Calculated properties

* glassy InGaZnO4, In atom (bonded to 6 O; 3.16 Å from the defect) at interstitial H (charge +1; as a hydroxyl; nearest metals In at 2.5 Å, Ga at 2.5 Å, Zn at 2.5 Å, In at 2.5 Å and In at 3.0 Å): LAK on r2SCAN geometries (remark: such values missed their lab check, which had only other elements; a learned potential made the glass) C_Q(¹¹⁵In) -98 MHz